Simulation summary

HSE06 hybrid DFT predicts that a cubic BaSrPt(1 1 0) slab in F-43m (10.5 Å thick film) (remark: doubtful: it includes the strain energy of another functional's geometry) has a surface formation energy of 0.4 J m⁻².

r2SCAN meta-GGA gives tetragonal HfRuPdGa in I-4m2 a density of states N(E) averaged over approximately EF ± 0.2 eV of 0.255 states/eV per atom and an average Fermi velocity of 7.209 10⁵ m/s.

HSE03 predicts that a sheet of orthorhombic GdTe3 (gadolinium tritelluride) in Cmcm (2 layers thick) has a magnetization M of 1.8 μB/atom.

r2SCAN meta-GGA predicts that tetragonal RhNiAl2 in P4/mmm has a density of states N(E) averaged over approximately EF ± 0.4 eV of 0.444 states/eV per atom.

r2SCAN meta-GGA predicts that a rhombohedral Co2AgSn4(10-11) slab in R-3m (3.6 Å thick film) has a vacuum work function of 4.3 eV.

DFT (PBEsol) gives a hexagonal Al3AsSb2(10-10) slab in P6_3mc (11.0 Å thick film) a surface formation energy of 0.5 J m⁻².

HSE06 hybrid DFT predicts that the neutral Cd vacancy (site 7 of 7) in rhombohedral Cd7S3SeTe3 in R3m (42 atoms per supercell, pure elements as reference) (remark: doubtful: it includes the strain energy of another functional's geometry) has a formation energy E_f of 4.4 eV.

r2SCAN meta-GGA gives a neutral N vacancy (site 4 of 8) in InAl3N4 in Pm (32-atom cell, from the pure elements) a formation energy E_f of 3.7 eV.

HSE06 hybrid DFT predicts that the (100) surface of Ba2Rh in P42/mnm (10.7 Å film) has a density of states N(E) averaged over approximately EF ± 0.2 eV of 0.759 states/eV per atom.

mBEEF gives BeZn2TeSe2 in Cm (remark: doubtful: it includes the strain energy of another functional's geometry) an excess enthalpy over a mechanical mixture of P3m1 BeZn2Te3 and P3m1 BeZn2Se3 of 19.30 meV per atom.

DFT (PBEsol) gives Cu substituting for Mo in A15 Mo3Si in Pm-3n (1 in 24) a density of states N(E) averaged over approximately EF ± 0.4 eV of 0.514 states/eV per atom.

rev-vdW-DF2 gives Si-site Pt in cubic Cr3Si (trichromium silicide) in Pm-3n (1-in-8 replacement) a density of states N(E) averaged over approximately EF ± 0.4 eV of 0.751 states/eV per atom.

SG4 predicts that rhombohedral CsLaTe2 in R3m has a hole effective mass mh* harmonically averaged over directions of 0.583 m_0.

PET-MAD-S 1.6 (machine-learned potential) gives monoclinic RbNaPb2SbAs in Cm a bulk elastic modulus of 22 GPa.

WC gives N-site C (site 3 of 5) in triclinic Ga7AlN5As3 in P1 (1-in-10 replacement) (remark: doubtful: it includes the strain energy of another functional's geometry) a ΔE_sub of 1.4 eV.

DFT (PBEsol) gives a tetragonal MgLa2Co2(1 0 0) slab in P4/mbm (10.9 Å thick film) a density of states N(E) averaged over approximately EF ± 0.2 eV of 0.755 states/eV per atom.